At the DFT-HSE06 level, Ba4PbTe5 (I4/mmm) shows an E_f of -1.7 eV atom⁻¹.
At the DFT-r2SCAN level, Cs5HBrF3 (Cm) shows an E_f of -2.2 eV atom⁻¹.